Q: What does DD-PBE0 on HSE06 geometries give for Pt on Al's site in wurtzite AlN [P63mc] (charge -1, spin 1, about Cs symmetry, nucleus: Al with 4 N at 1.85 to 1.91 Å, 3.03 Å from the atom with the most spin)?
A: The aluminum-27 nuclear quadrupole coupling eQV_zz/h is -4.69 MHz and the net spin within the atom's Voronoi cell is 0.004 electrons.

Task: estimate the PBEsol on HSE06 geometries result for the Ge–Ca complex (Ge$_\text{Al}$–Ca$_\text{Al}$) in α-aluminum(III) oxide (charge +2, spin 1, about C1 symmetry, nucleus: Al with 6 O at 1.80 to 2.15 Å, 5.86 Å from the atom with the most spin).
Answer: aluminum-27 nuclear quadrupole coupling eQV_zz/h -7.12 MHz and net spin within the atom's Voronoi cell -0.002 electrons